Calculated properties

* tetragonal Al3Ru2 (space group I4/mmm), Be incorporated on the Al sublattice, most favorable crystallographically distinct site: PBEsol on r2SCAN geometries (remark: not checked against measurements) heat of solution of beryllium (references: bulk Be and bulk Al) 0.85 eV
* clean (100) surface of MgO, N atom (bonded to 2 C and Hf) of intact adsorbed Hf(NEtMe)4, areal coverage of 0.71 per square nanometer: HSE06 ΔSCF on r2SCAN+rVV10 geometries (remark: not checked against measurements) N 1s core-level shift relative to N bonded to 2 C and one Hf in gas-phase Hf(NEtMe)4 -1.07 eV